According to r2SCAN+rVV10, ML α-In₂Se₃ (at +1% biaxial strain, in a form with sixfold metals and the middle anion centred (AbCaB), on the polar form's lattice) (remark: not checked against measurements) has a relative energy with respect to the polar structure of 128.95 meV per 5-atom cell.